First-principles data

At the LDA+SOC level, FeCuSb<sub>2</sub>Te<sub>2</sub> (Pmc2<sub>1</sub>) (remark: not the ground state) shows a total magnetic moment per atom of 0.39 Bohr magnetons per atom.
At the BEEF-vdW level, SnSi<sub>3</sub>C<sub>2</sub>Ge<sub>2</sub> (Fmm2) shows an average DOS within approximately ±0.2 eV of the Fermi level of 0.252 states/eV per atom.